Task: estimate the r2SCAN result for rhombohedral Y<sub>2</sub>Cu<sub>15</sub>Al<sub>2</sub> (R-3m).
Answer: interband ε2 (3 eV) 7.6 and interband ε2 (5 eV) 6.1

Task: estimate the r2SCAN result for Sc3Ni2Ge3 (Cmcm).
Answer: interband ε2 (3 eV) 14 and interband ε2 (5 eV) 10

Q: What does r2SCAN give for orthorhombic Ti<sub>2</sub>Ge<sub>3</sub> (Cmce)?
A: The interband ε2 (0.5 eV) is 56, the interband ε2 (0.75 eV) is 54, the interband ε2 (1 eV) is 44, the interband ε2 (1.25 eV) is 40, the interband ε2 (1.5 eV) is 34 and the interband ε2 (2 eV) is 24.

Task: estimate the r2SCAN result for Sr5Mg4In (P4/mmm).
Answer: interband ε2 (0.5 eV) 56, interband ε2 (0.75 eV) 19, interband ε2 (1 eV) 13, interband ε2 (1.25 eV) 13, interband ε2 (1.5 eV) 11 and interband ε2 (2 eV) 13

Q: What does r2SCAN give for cubic ScNi<sub>7</sub> (Fm-3m)?
A: The interband ε2 (0.5 eV) is 89, the interband ε2 (0.75 eV) is 54, the interband ε2 (1 eV) is 52, the interband ε2 (1.25 eV) is 33, the interband ε2 (1.5 eV) is 27 and the interband ε2 (2 eV) is 20.

Q: What does r2SCAN give for orthorhombic Sr<sub>8</sub>In<sub>2</sub>Al (Immm)?
A: The interband ε2 (0.5 eV) is 32, the interband ε2 (0.75 eV) is 29, the interband ε2 (1 eV) is 26, the interband ε2 (1.25 eV) is 26, the interband ε2 (1.5 eV) is 23 and the interband ε2 (2 eV) is 12.

Task: estimate the r2SCAN result for tetragonal HfNbSi<sub>2</sub>As<sub>2</sub> (P4mm).
Answer: interband ε2 (0.5 eV) 34, interband ε2 (0.75 eV) 20, interband ε2 (1 eV) 17, interband ε2 (1.25 eV) 17, interband ε2 (1.5 eV) 14 and interband ε2 (2 eV) 15

Task: estimate the r2SCAN result for Sc5Pd6Ga (Immm).
Answer: interband ε2 (3 eV) 6.2 and interband ε2 (5 eV) 14